DFT results

[r²SCAN+rVV10] RbDy2CuS4 (Cmcm) (remark: 4f moments left out): net moment = 0.00 μB per atom
[r²SCAN] CuRu2Cl6 (Cm): calculated band gap = 0.27 eV
[r²SCAN+rVV10] Zr3Ru4Bi (321) (Im-3m): surface energy = 1.97 J/m²
[r²SCAN] InBO3 (R3): net moment = 0.00 μB per atom
[r²SCAN+rVV10] Li3InTe3 (Cmc2_1): volume = 28.4 Å³ per atom
[r²SCAN] tetragonal FeCr2O4 (211): surface energy = 1.60 J/m²
[r²SCAN] Ga5Cr(BO3)6 (P-1) (remark: the magnetic order is undecided): net moment = 0.10 μB per atom
[HSE06] KNdS2 (R-3m) (remark: 4f levels left out): calculated band gap = 3.12 eV